{"compound": "Cd4Hg4S3Se4Te", "space_group": "R3m", "method": "PBE", "CdHgSSe–CdHgTeSe mixing energy (R3m endmembers as reference) [meV per atom]": 7.583}